Simulation summary

DD-RSH-CAM predicts that a Ga dopant on a Zn site in cubic ordered Mg0.125Zn0.875Se [F-43m] (ordered alloy, 24g site, CN = 4 (Se), mean bond 2.46 Å) has a nearest-neighbour Ga–Se distance, charge state +1 of 2.41 Å, a Δr(Ga) from the lattice site, q = +1 of 0.00 Å, a nearest-neighbour Ga–Se distance, charge state -1 of 2.59 Å and a Δr(Ga) from the lattice site, q = -1 of 1.56 Å.